Computed values

Compound	Case	Functional	Remark	Result
amorphous indium zinc oxide with an atomic In:Zn ratio of 2:1	In atom (bonded to 5 O; to 6 O without the defect; 2.64 Å from the defect) at an O vacancy (charge +2; the missing O was bonded to 3 In; nearest metals In at 2.2 Å, In at 2.4 Å, In at 2.6 Å, In at 3.2 Å and Zn at 3.3 Å)	LAK on r²SCAN geometries	such values missed their lab check, which had only other elements; a learned potential made the glass; the sign means little, as η is near 1	QCC C_Q for In-115 -196 MHz
AlCpCl2 adsorbed on Al/Rh-terminated RhAl(110)	-	detailed balance with unit sticking on rev-vdW-DF2	this method missed its lab check on binding energies	log10 k_des (s⁻¹) at 200 °C -9.6; log10 k_des (s⁻¹) at 300 °C -4.6; log10 k_des (s⁻¹) at 400 °C -1.2
free pair of neutral titanium and osmium atoms	lowest electronic state found, relative to the separate atoms	scalar-relativistic Hartree-Fock	not checked against measurements; lacks spin-orbit coupling, which matters here	E_int at R = 1 Å 133.6 eV; E_int at R = 1.1 Å 80.63 eV; E_int at R = 1.2 Å 48.51 eV; E_int at R = 1.3 Å 28.85 eV; E_int at R = 1.4 Å 17.13 eV; E_int at R = 1.5 Å 10.49 eV
substitutional N at the O site in a-InGaZnO with In:Ga:Zn = 2:1:2	at an O site originally bonded to Ga at 1.80 Å, Zn at 1.96 Å, In at 2.10 Å	r2SCAN	a learned potential made the glass; not checked against measurements, and a related check on crystals missed; a single hole may be bound too weakly; one site in one model	effective U of the defect 0.88 eV